Simulation summary

PET-OMat-S (machine-learned potential) run on Sc3In3GaN7 [R3m, rhombohedral] finished: elastic constant C44 = 98.65 GPa, Poisson's ratio (Hill average) = 0.253, longitudinal speed of sound in a polycrystal = 7.032 km/s, transverse speed of sound in a polycrystal = 4.045 km/s, elastic Debye temperature = 585.3 K
r2SCAN run on SnGeAs2 [I-42d, tetragonal] (remark: doubtful: it relaxed to a cell whose proportions differ from the given one's by over 8%) finished: highest zone-centre vibration of the computed cell = 250.5 cm⁻¹